formula	space group	system	theory	calculated band-gap energy [eV]	experiment
strontium niobium oxide (Sr2Nb2O7)	C2/m	-	GW (G0W0@HSE06)	6.65	Sr2Nb2O7 (phase not stated): band gap = 3.9 eV (indirect, with tail to 3.4 eV, photoelectrolysis quantum efficiency)
Co5Al	P-62m	at 2 GPa	DFT-PBEsol	0.00	-